DFT results

O vacancy near the amorphous SiO$_2$/β-Ga$_2$O$_3$(-201) interface, 1.0 Å into the β-Ga2O3 from interface 1 / HSE (remark: one site in one model; a metastable level; a nearby site is lower; a lower state of another sort isn't counted; this method missed its lab check) / (+2/+1) trap energy level above the β-Ga$_2$O$_3$ valence band (E$_T$ − E$_V$) 2.64 eV